First-principles data

| Formula | Symmetry | System | Functional | Result | expt. |
|---|---|---|---|---|---|
| Cd2AuAg | Fm-3m | on the lattice of Mg2AuAg | PET-OMAD-S (machine-learned potential) | wavenumber of the lowest-lying optical phonon at the Brillouin zone centre (negative if imaginary) 96.30 cm^-1 | - |
| ytterbium titanium tungsten oxide YbTiWO6 | P4mm, No. 99 | - | PET-OMat-S (machine-learned potential) | wavenumber of the lowest-lying optical phonon at the Brillouin zone centre (negative if imaginary) -88.25 cm^-1 | - |
| potassium bismuth telluride KBiTe2 | R-3m, No. 166 | +0.8% biaxial strain in the (0001) plane | DFT (r2SCAN) | wavenumber of the lowest-lying optical phonon at the Brillouin zone centre (negative if imaginary) 56.33 cm^-1; mean electronic dielectric constant ε∞ 10.19; static refractive index n(0) averaged over directions 3.192 | - |
| Al4PAs3 | Pmm2 | - | DFT-PBEsol | wavenumber of the lowest-lying optical phonon at the Brillouin zone centre (negative if imaginary) 84.14 cm^-1 | - |
| TaS2 | - | sheet, +2% biaxial strain in its plane | CHGNet 0.3.0 (machine-learned potential) | wavenumber of the lowest-lying optical phonon at the Brillouin zone centre (negative if imaginary) 153.6 cm^-1 | - |
| NiCu2 intermetallic | I4/mmm, No. 139 | +1.6% biaxial strain in the (001) plane | DFT (r2SCAN) | wavenumber of the lowest-lying optical phonon at the Brillouin zone centre (negative if imaginary) 171.2 cm^-1 | - |
| PdHf2 intermetallic | Fm-3m, No. 225 | on the lattice of PdAl2 | rev-vdW-DF2 | wavenumber of the lowest-lying optical phonon at the Brillouin zone centre (negative if imaginary) 189.4 cm^-1 | - |
| Al4P2AsSb | Cm, No. 8 | - | DFT (r2SCAN) | wavenumber of the lowest-lying optical phonon at the Brillouin zone centre (negative if imaginary) 73.58 cm^-1 | - |
| CuInAl intermetallic | F-43m, No. 216 | - | SevenNet-0 (machine-learned potential) | wavenumber of the lowest-lying optical phonon at the Brillouin zone centre (negative if imaginary) 157.5 cm^-1 | - |
| Cd2Zn3Se2Te3 | R3m | - | PET-OMAD-S (machine-learned potential) | wavenumber of the lowest-lying optical phonon at the Brillouin zone centre (negative if imaginary) 25.84 cm^-1 | - |
| scandium zinc indium carbide ScZnInC2 | P-4m2, No. 115 | - | MACE-MPA-0 (machine-learned potential) | wavenumber of the lowest-lying optical phonon at the Brillouin zone centre (negative if imaginary) 17.76 cm^-1 | - |
| FeSi-type RuSi | - | - | DFT (r2SCAN) | wavenumber of the lowest-lying optical phonon at the Brillouin zone centre (negative if imaginary) 164.8 cm^-1 | - |
| indium gallium telluride InGaTe2 | - | nanosheet | DFT (r2SCAN) | wavenumber of the lowest-lying optical phonon at the Brillouin zone centre (negative if imaginary) 36.28 cm^-1 | - |
| BiSeBr | Pnma, No. 62 | on the lattice of BiSBr | rVV10 | wavenumber of the lowest-lying optical phonon at the Brillouin zone centre (negative if imaginary) 25.97 cm^-1 | - |
| wurtzite InSb | P63mc, No. 186 | -2% biaxial strain in the (0001) plane | DFT-PBEsol | wavenumber of the lowest-lying optical phonon at the Brillouin zone centre (negative if imaginary) 26.84 cm^-1 | - |
| wurtzite BP | P63mc, No. 186 | at 10 GPa | PET-MAD-S 1.6 (machine-learned potential) | wavenumber of the lowest-lying optical phonon at the Brillouin zone centre (negative if imaginary) 226.4 cm^-1 | - |
| HfPbO2S | P4/mmm, No. 123 | at 6 GPa | PET-OMat-S (machine-learned potential) | wavenumber of the lowest-lying optical phonon at the Brillouin zone centre (negative if imaginary) -173.0 cm^-1 | - |
| CdPbSeTe | R3m, No. 160 | - | PET-OMat-S (machine-learned potential) | wavenumber of the lowest-lying optical phonon at the Brillouin zone centre (negative if imaginary) 43.45 cm^-1 | - |
| WHfCN | P4/mmm, No. 123 | - | PET-MAD-S 1.6 (machine-learned potential) | wavenumber of the lowest-lying optical phonon at the Brillouin zone centre (negative if imaginary) -105.7 cm^-1 | - |
| bismuth manganese iron oxide Bi2MnFeO6 | R3, No. 146 | - | SevenNet-l3i5 (machine-learned potential) | wavenumber of the lowest-lying optical phonon at the Brillouin zone centre (negative if imaginary) -194.1 cm^-1 | - |
| palladium silicide PdSi2 | P63/mmc, No. 194 | - | PET-OMat-S (machine-learned potential) | wavenumber of the lowest-lying optical phonon at the Brillouin zone centre (negative if imaginary) -122.9 cm^-1 | - |
| CoPt2NiAl4 | Pm | - | MACE-MPA-0 (machine-learned potential) | wavenumber of the lowest-lying optical phonon at the Brillouin zone centre (negative if imaginary) 76.58 cm^-1 | - |
| O3-TiNaO2 | - | - | MACE-MPA-0 (machine-learned potential) | wavenumber of the lowest-lying optical phonon at the Brillouin zone centre (negative if imaginary) 172.7 cm^-1 | - |
| AuAg2Bi intermetallic | P-6m2, No. 187 | - | DFT-PBEsol | wavenumber of the lowest-lying optical phonon at the Brillouin zone centre (negative if imaginary) 31.39 cm^-1 | - |
| GeSi7 | Pm, No. 6 | +1.5% shear strain between [010] and [100] | DFT-PBEsol | wavenumber of the lowest-lying optical phonon at the Brillouin zone centre (negative if imaginary) 79.75 cm^-1 | - |
| magnesium zinc oxide MgZnO2 | P4/mmm, No. 123 | +3% biaxial strain in the (001) plane | PET-OMat-S+D3(BJ) (machine-learned potential) | wavenumber of the lowest-lying optical phonon at the Brillouin zone centre (negative if imaginary) 157.4 cm^-1 | - |
| In2GaAlO6 | R3 | - | PBE+D3 | wavenumber of the lowest-lying optical phonon at the Brillouin zone centre (negative if imaginary) 134.2 cm^-1 | - |
| calcite-type MgCO3 | - | +3.6% uniaxial strain along [11-20], other dimensions held | DFT-PBE | wavenumber of the lowest-lying optical phonon at the Brillouin zone centre (negative if imaginary) 183.3 cm^-1; mean electronic dielectric constant ε∞ 2.731; static refractive index n(0) averaged over directions 1.653 | unstrained MgCO3 (calcite type, R-3c): refractive index 1.634 (geometric mean of ordinary (twice) and extraordinary indices) |
| hafnium niobium carbide HfNbC2 | P4/mmm, No. 123 | - | PET-MAD-S 1.6 (machine-learned potential) | wavenumber of the lowest-lying optical phonon at the Brillouin zone centre (negative if imaginary) 161.1 cm^-1 | - |
| AuInSn3 | Cc | - | PET-OMat-S (machine-learned potential) | wavenumber of the lowest-lying optical phonon at the Brillouin zone centre (negative if imaginary) 29.75 cm^-1 | - |
| tetragonal RuNb | - | +0.5% uniaxial strain along [110] | DFT-PBEsol | wavenumber of the lowest-lying optical phonon at the Brillouin zone centre (negative if imaginary) 138.1 cm^-1 | - |
| gallium scandium nitride GaSc4N5 | R-3m, No. 166 | - | PET-OMat-S (machine-learned potential) | wavenumber of the lowest-lying optical phonon at the Brillouin zone centre (negative if imaginary) 83.61 cm^-1 | - |